Simulation summary

[HSE] Rb2LiSb [Cmcm]: photon energy at which the absorption coefficient reaches 10 μm⁻¹ = 2.282 eV, reflectivity at 589 nm = 26.64 %, refractive index at 589 nm = 3.110, imaginary part of the refractive index at 589 nm = 0.255, refractive index at 193 nm = 1.048, imaginary part of the refractive index at 193 nm = 0.960
[SCAN] rhombohedral Li3VS3Se [R3m]: photon energy at which the absorption coefficient reaches 10 μm⁻¹ = 2.429 eV, reflectivity at 589 nm = 19.03 %, refractive index at 589 nm = 2.547, imaginary part of the refractive index at 589 nm = 0.000, refractive index at 193 nm = 1.394, imaginary part of the refractive index at 193 nm = 0.135
[HSE] monoclinic Al3GaC3 [Pm]: photon energy at which the absorption coefficient reaches 10 μm⁻¹ = 4.080 eV, reflectivity at 589 nm = 22.83 %, refractive index at 589 nm = 2.830, imaginary part of the refractive index at 589 nm = 0.000, refractive index at 193 nm = 2.764, imaginary part of the refractive index at 193 nm = 2.316
[evGW0@PBEsol] rhombohedral La4Cu4S7O [R3m]: photon energy at which the absorption coefficient reaches 10 μm⁻¹ = 2.900 eV, reflectivity at 589 nm = 20.03 %, refractive index at 589 nm = 2.620, imaginary part of the refractive index at 589 nm = 0.000, refractive index at 193 nm = 2.071, imaginary part of the refractive index at 193 nm = 1.274
[GGA-PBEsol] orthorhombic Ba2Lu2CuAgS6 [Amm2]: photon energy at which the absorption coefficient reaches 10 μm⁻¹ = 2.989 eV, reflectivity at 589 nm = 25.86 %, refractive index at 589 nm = 3.066, imaginary part of the refractive index at 589 nm = 0.088, refractive index at 193 nm = 2.127, imaginary part of the refractive index at 193 nm = 1.717
[GW (G0W0@HSE06)] monoclinic PbTi3O7 [P21/m]: photon energy at which the absorption coefficient reaches 10 μm⁻¹ = 5.017 eV, reflectivity at 589 nm = 15.37 %, refractive index at 589 nm = 2.290, imaginary part of the refractive index at 589 nm = 0.000, refractive index at 193 nm = 2.746, imaginary part of the refractive index at 193 nm = 1.544
[GGA-PBEsol] triclinic CdSbAsO5 [P-1]: photon energy at which the absorption coefficient reaches 10 μm⁻¹ = 3.365 eV, reflectivity at 589 nm = 15.92 %, refractive index at 589 nm = 2.328, imaginary part of the refractive index at 589 nm = 0.000, refractive index at 193 nm = 1.835, imaginary part of the refractive index at 193 nm = 1.088
[TASK] orthorhombic ScInCrO6 [Fmm2]: photon energy at which the absorption coefficient reaches 10 μm⁻¹ = 2.917 eV, reflectivity at 589 nm = 18.23 %, refractive index at 589 nm = 2.490, imaginary part of the refractive index at 589 nm = 0.000, refractive index at 193 nm = 1.993, imaginary part of the refractive index at 193 nm = 1.067
[HSE] monoclinic Mg2AgGaSeS3 [Cm]: photon energy at which the absorption coefficient reaches 10 μm⁻¹ = 4.141 eV, reflectivity at 589 nm = 14.78 %, refractive index at 589 nm = 2.249, imaginary part of the refractive index at 589 nm = 0.000, refractive index at 193 nm = 2.642, imaginary part of the refractive index at 193 nm = 1.010
[revPBE0] orthorhombic zirconia [Pnma]: photon energy at which the absorption coefficient reaches 10 μm⁻¹ = 7.095 eV, reflectivity at 589 nm = 10.01 %, refractive index at 589 nm = 1.925, imaginary part of the refractive index at 589 nm = 0.000, refractive index at 193 nm = 2.405, imaginary part of the refractive index at 193 nm = 0.000; vs lab value: ZrO2 (phase not stated): refractive index = 2.2 (average index)
[HSE] orthorhombic CdHfTiO5 [Cmc21]: photon energy at which the absorption coefficient reaches 10 μm⁻¹ = 4.926 eV, reflectivity at 589 nm = 11.82 %, refractive index at 589 nm = 2.048, imaginary part of the refractive index at 589 nm = 0.000, refractive index at 193 nm = 2.124, imaginary part of the refractive index at 193 nm = 0.688
[DSH] cubic RhAsS [P213]: photon energy at which the absorption coefficient reaches 10 μm⁻¹ = 2.278 eV, reflectivity at 589 nm = 45.57 %, refractive index at 589 nm = 5.153, imaginary part of the refractive index at 589 nm = 0.073, refractive index at 193 nm = 1.624, imaginary part of the refractive index at 193 nm = 2.689
[DD-RSH-CAM] hexagonal Ca3SeC3 [P-6m2]: photon energy at which the absorption coefficient reaches 10 μm⁻¹ = 3.167 eV, reflectivity at 589 nm = 17.26 %, refractive index at 589 nm = 2.421, imaginary part of the refractive index at 589 nm = 0.000, refractive index at 193 nm = 2.313, imaginary part of the refractive index at 193 nm = 0.932
[GGA-PBEsol] monoclinic indium tantalate [C2/m]: photon energy at which the absorption coefficient reaches 10 μm⁻¹ = 4.398 eV, reflectivity at 589 nm = 13.95 %, refractive index at 589 nm = 2.192, imaginary part of the refractive index at 589 nm = 0.000, refractive index at 193 nm = 2.077
[DFT-LDA] monoclinic ordered Bi2Se0.5Te2.5 [P2/m]: photon energy at which the absorption coefficient reaches 10 μm⁻¹ = 1.129 eV, reflectivity at 589 nm = 69.31 %, refractive index at 589 nm = 5.430, refractive index at 193 nm = 1.629, imaginary part of the refractive index at 193 nm = 1.106
[HSE06+D3(BJ)] monoclinic ordered Cd0.25Hg0.75O [Pm]: photon energy at which the absorption coefficient reaches 10 μm⁻¹ = 2.383 eV, reflectivity at 589 nm = 22.81 %, refractive index at 589 nm = 2.797, imaginary part of the refractive index at 589 nm = 0.280, refractive index at 193 nm = 1.929, imaginary part of the refractive index at 193 nm = 1.183
[r²SCAN+rVV10] tetragonal ordered MgTe0.5Se0.5 [P4/mmm]: photon energy at which the absorption coefficient reaches 10 μm⁻¹ = 3.488 eV, reflectivity at 589 nm = 22.87 %, refractive index at 589 nm = 2.833, imaginary part of the refractive index at 589 nm = 0.012, refractive index at 193 nm = 2.364, imaginary part of the refractive index at 193 nm = 2.405
[optPBE-vdW] wurtz-stannite Li2CdGeO4, point defect Hg_Cd, 1 in 4: photon energy at which the absorption coefficient reaches 10 μm⁻¹ = 3.055 eV, reflectivity at 589 nm = 13.66 %, refractive index at 589 nm = 2.172, imaginary part of the refractive index at 589 nm = 0.019, refractive index at 193 nm = 1.945, imaginary part of the refractive index at 193 nm = 0.529
[HSE] orthorhombic MgGa2SnN4 [Pmm2]: photon energy at which the absorption coefficient reaches 10 μm⁻¹ = 3.832 eV, reflectivity at 589 nm = 16.86 %, refractive index at 589 nm = 2.388, imaginary part of the refractive index at 589 nm = 0.102, refractive index at 193 nm = 2.656, imaginary part of the refractive index at 193 nm = 0.823
[HSE] Ag2SiS3 [Cmc21]: photon energy at which the absorption coefficient reaches 10 μm⁻¹ = 3.631 eV, reflectivity at 589 nm = 17.44 %, refractive index at 589 nm = 2.434, imaginary part of the refractive index at 589 nm = 0.000, refractive index at 193 nm = 2.522, imaginary part of the refractive index at 193 nm = 1.267
[GGA-PBEsol] Sr3CaZr4O12 [Pm]: photon energy at which the absorption coefficient reaches 10 μm⁻¹ = 4.279 eV, reflectivity at 589 nm = 15.03 %, refractive index at 589 nm = 2.266, imaginary part of the refractive index at 589 nm = 0.000, refractive index at 193 nm = 2.247, imaginary part of the refractive index at 193 nm = 1.526
[r²SCAN] monoclinic ordered In0.1Ga0.1Al0.8As0.4Sb0.6 [Pm]: photon energy at which the absorption coefficient reaches 10 μm⁻¹ = 2.353 eV, reflectivity at 589 nm = 34.69 %, refractive index at 589 nm = 3.848, imaginary part of the refractive index at 589 nm = 0.249, refractive index at 193 nm = 0.990, imaginary part of the refractive index at 193 nm = 2.436
[SCAN0] Ir2As2TeSe [P21]: photon energy at which the absorption coefficient reaches 10 μm⁻¹ = 3.346 eV, reflectivity at 589 nm = 33.75 %, refractive index at 589 nm = 3.772, imaginary part of the refractive index at 589 nm = 0.000, refractive index at 193 nm = 2.730, imaginary part of the refractive index at 193 nm = 3.075
[GGA-PBEsol] monoclinic CaH4O2Br2 [C2/m]: photon energy at which the absorption coefficient reaches 10 μm⁻¹ = 5.436 eV, reflectivity at 589 nm = 6.704 %, refractive index at 589 nm = 1.699, imaginary part of the refractive index at 589 nm = 0.000, refractive index at 193 nm = 2.298, imaginary part of the refractive index at 193 nm = 0.495